Simulation summary

| crystal | symmetry | case | theory | result |
|---|---|---|---|---|
| Fr3RbK2Bi2 | P3m1 | - | PET-MAD-S 1.6 (machine-learned potential) | formation energy from the elements -0.46 eV/atom |
| C16H24B2P2 | P-1, triclinic | at 1 GPa | HSE06+D3(BJ) | theoretical minimum direct energy gap 4.944 eV; orientationally averaged effective hole mass (harmonic average) 1.789 m_0 |
| Sn3Zn4SiP8 | C2, monoclinic | - | PBEsol+D3(BJ) | theoretical minimum direct energy gap 1.286 eV |
| InF3 | R-3c, rhombohedral | -3% biaxial strain in the (0001) plane, other dimensions held | MACE-MPA-0+D3(BJ) (machine-learned potential) | strain energy E_s 3.491 meV per atom; avg. in-plane stress (+ = tension) -1.349 GPa |